First-principles data

According to PBEsol + a Boltzmann size-effect model, C49-TiSi2 (averaged over orientations, single crystal with fully diffuse surfaces) (remark: not checked against measurements; its bulk resistivity comes from a calculation that missed its lab check) has a square-wire resistivity at 295 K (5 nm wide) of 71.3 μΩ cm, a square-wire resistivity at 295 K (10 nm wide) of 45.2 μΩ cm, a square-wire resistivity at 295 K (20 nm wide) of 31.9 μΩ cm and a square-wire resistivity at 295 K (50 nm wide) of 23.9 μΩ cm.
According to PBEsol + a Boltzmann size-effect model, alpha-Ti in P63/mmc ((10-11) top surface, current along [-12-10], single crystal with fully diffuse surfaces) (remark: not checked against measurements; the lattice has imaginary phonons at 295 K in one or more functionals) has a square-wire resistivity at 295 K (5 nm wide) of 72.4 μΩ cm, a square-wire resistivity at 295 K (10 nm wide) of 60.2 μΩ cm and a square-wire resistivity at 295 K (20 nm wide) of 54.3 μΩ cm.
According to PBEsol + a Boltzmann size-effect model, fcc Ca in Fm-3m, No. 225 (averaged over orientations, single crystal with fully diffuse surfaces) (remark: not checked against measurements) has a square-wire resistivity at 295 K (5 nm wide) of 34.6 μΩ cm, a square-wire resistivity at 295 K (10 nm wide) of 22.3 μΩ cm, a square-wire resistivity at 295 K (20 nm wide) of 16.0 μΩ cm and a square-wire resistivity at 295 K (50 nm wide) of 12.2 μΩ cm.
At the RPBE + a Boltzmann size-effect model level, cubic LiRhGa2 in Fm-3m, No. 225 (averaged over orientations, single crystal with fully diffuse surfaces) (remark: not checked against measurements; its bulk resistivity comes from a calculation that missed its lab check) shows a square-wire resistivity at 295 K (5 nm wide) of 36.8 μΩ cm, a square-wire resistivity at 295 K (10 nm wide) of 28.7 μΩ cm, a square-wire resistivity at 295 K (20 nm wide) of 24.8 μΩ cm and a square-wire resistivity at 295 K (50 nm wide) of 22.7 μΩ cm.
At the r2SCAN + a Boltzmann size-effect model level, tetragonal SrAg2Si2 in I4/mmm, No. 139 ((110) top surface, current in that plane and perpendicular to [1-11], single crystal with fully diffuse surfaces) (remark: not checked against measurements; its bulk resistivity comes from a calculation that missed its lab check) shows a square-wire resistivity at 295 K (5 nm wide) of 45.0 μΩ cm, a square-wire resistivity at 295 K (10 nm wide) of 27.5 μΩ cm and a square-wire resistivity at 295 K (20 nm wide) of 18.7 μΩ cm.
At the RPBE + a Boltzmann size-effect model level, L12 ScIr3 (averaged over orientations, single crystal with fully diffuse surfaces) (remark: not checked against measurements; its bulk resistivity comes from a calculation that missed its lab check) shows a square-wire resistivity at 295 K (5 nm wide) of 36.3 μΩ cm, a square-wire resistivity at 295 K (10 nm wide) of 29.5 μΩ cm, a square-wire resistivity at 295 K (20 nm wide) of 26.1 μΩ cm and a square-wire resistivity at 295 K (50 nm wide) of 24.2 μΩ cm.
According to r2SCAN + a Boltzmann size-effect model, Ni3Sn in P63/mmc ((10-10) top surface, current in that plane and perpendicular to [0001], single crystal with fully diffuse surfaces) (remark: not checked against measurements; its bulk resistivity comes from a calculation that missed its lab check) has a square-wire resistivity at 295 K (5 nm wide) of 62.6 μΩ cm, a square-wire resistivity at 295 K (10 nm wide) of 39.9 μΩ cm and a square-wire resistivity at 295 K (20 nm wide) of 28.2 μΩ cm.
According to r2SCAN + a Boltzmann size-effect model, orthorhombic Pd2B in Pnnm, No. 58 ((100) top surface, current in that plane and perpendicular to [001], single crystal with fully diffuse surfaces) (remark: not checked against measurements; its bulk resistivity comes from a calculation that missed its lab check) has a square-wire resistivity at 295 K (5 nm wide) of 23.9 μΩ cm, a square-wire resistivity at 295 K (10 nm wide) of 16.0 μΩ cm and a square-wire resistivity at 295 K (20 nm wide) of 11.9 μΩ cm.